First-principles data

With HSE06-D3(BJ)//r2SCAN+rVV10, we obtain for the reaction Pb (adatom) + Sb (top layer) → Pb (top layer) + Sb (adatom) (incorporation of an adatom) on clean Si(001)-2×1, with its top layer of Sb (2.36 nm² cell) (remark: not checked against measurements; includes a rearrangement of the surface) an incorporation energy (negative if favourable) of 1.09 eV.